formula & space group & case & functional & remark & result \\
\hline
tungstenite (WS$_2$) & P6$_3$/mmc, No. 194 & N in an interstitial position & HSE & a lower state may be missing; this method missed its lab check on levels & ZPL (e⁻ capture at q = 0) 0.92 eV; Franck–Condon relaxation energy on electron trapping by the 0 charge state 0.14 eV; avg. phonon energy (e⁻ capture at q = 0) 46 meV; S (Huang–Rhys, lower bound) for e⁻ capture at q = 0 3.0; classical NMP barrier (e⁻ capture, initial charge state 0) 1.09 eV; emission peak energy for radiative electron capture in charge state 0 0.78 eV \\
alpha-BeO & - & Ru in an interstitial position & DD-RSH-CAM & a lower state may be missing; this method missed its lab check on levels & zero-phonon line energy E$_{ZPL}$ for capture of a hole by the defect with charge +1 6.67 eV; Franck–Condon relaxation energy on hole trapping by the +1 charge state 1.82 eV; average phonon energy ⟨ħω⟩ for hole trapping at a defect of charge +1 97 meV; lower bound to the Huang-Rhys S factor for hole capture at a centre in charge state +1 18.7; classical barrier for nonradiative hole capture in charge state +1 3.23 eV; PL peak position for radiative hole capture by the +1 charge state 4.85 eV \\
GeAsSe & Pnna, No. 52 & B atom occupying a Se lattice site & HSE & - & zero-phonon line energy E$_{ZPL}$ for capture of a hole by the defect with charge -1 1.30 eV; Franck–Condon relaxation energy on hole trapping by the -1 charge state 0.21 eV; average phonon energy ⟨ħω⟩ for hole trapping at a defect of charge -1 23 meV; lower bound to the Huang-Rhys S factor for hole capture at a centre in charge state -1 9.4; classical barrier for nonradiative hole capture in charge state -1 1.40 eV; PL peak position for radiative hole capture by the -1 charge state 1.09 eV \\
GaInZnO$_4$ & R3m, No. 160 & vanadium atom occupying a Zn lattice site & r2SCAN with HSE06 band edges & an unsure finite-size correction; this method missed its lab check on levels & zero-phonon line energy E$_{ZPL}$ for capture of a hole by the defect with charge +2 1.83 eV; Franck–Condon relaxation energy on hole trapping by the +2 charge state 1.05 eV; average phonon energy ⟨ħω⟩ for hole trapping at a defect of charge +2 67 meV; lower bound to the Huang-Rhys S factor for hole capture at a centre in charge state +2 15.7; classical barrier for nonradiative hole capture in charge state +2 0.15 eV; PL FWHM (300 K, hole capture, initial charge +2) 0.67 eV \\